crystal  case  functional  remark  result
Si(111):H with one H on every atop site  band of the Mo-Cl stretch of Cl bonded to Mo (mixed with the skeletal bend at Mo bonded to Cl, two O and Si; one mode per cell) at the reacting site after the step Si-H* + MoO2Cl2 → Si-MoO2Cl* + HCl, 1.2 nm² per periodic cell  r²SCAN+rVV10  the product may have lower forms  bond length averaged over the stretching bonds 2.257 Å; axial component of the bond's Cartesian interatomic force constant 16.2 eV/Å²; band composition (share of the assigned motion) 77 %
α-cristobalite SiO2(101) with 4.9 single silanols per nm²  band of the O-H stretch of weakly hydrogen-bonded OH bonded to Si (the higher in wavenumber of 2 such; one mode per cell) at the reacting site before the step Hf-O-H* + ZrCl4 → Hf-O-ZrCl3* + HCl (earlier: HfCl4 binds at O-H and loses Cl as HCl, then H2O replaces the grafted group's Cl with OH, releasing HCl (three times)), 1.6 nm² cell  DFT-PBEsol  -  bond length averaged over the stretching bonds 0.979 Å